First-principles data

Within PBEsol+D3(BJ), ordered ZnS<sub>0.25</sub>Se<sub>0.5</sub>Te<sub>0.25</sub> (P3m1, trigonal) is found to have a m<sub>e</sub>* of 0.12 m0.
Within r2SCAN+rVV10, hexagonal MoTe<sub>2</sub> (uniaxially strained by +1.2% along [1-100]) (remark: doubtful) is found to have a m<sub>e</sub>* of 0.52 m0.
Within PBE, CTi<sub>3</sub>O<sub>8</sub> (P3m1, trigonal) is found to have a m<sub>e</sub>* of 1.31 m0.
ordered Mg<sub>0.5</sub>Zn<sub>0.5</sub>Se (P6<sub>3</sub>mc, hexagonal) was studied in LDA, where its m<sub>e</sub>* equals 0.13 m0.
Within LDA, VNbLi<sub>2</sub>F<sub>6</sub> (R3, rhombohedral) ([0001], [11-20] shear strain component = +1.12%) (remark: doubtful) is found to have a m<sub>e</sub>* of 2.37 m0.
ordered Sc<sub>0.5</sub>In<sub>0.5</sub>N (C2/m, monoclinic) (+3% (001) biaxial strain) was studied in PBEsol, where its m<sub>e</sub>* equals 0.15 m0.
Within PBEsol, ordered Zr<sub>0.75</sub>Ti<sub>0.25</sub>O<sub>2</sub> (I-42m, tetragonal) ((110) biaxial strain, ε<sub>∥</sub> = +2%, ε<sub>⊥</sub> = 0) (remark: doubtful) is found to have a m<sub>e</sub>* of 2.57 m0.
Ag<sub>2</sub>KCl<sub>3</sub> (Immm, orthorhombic) was studied in PBEsol, where its m<sub>e</sub>* equals 0.32 m0.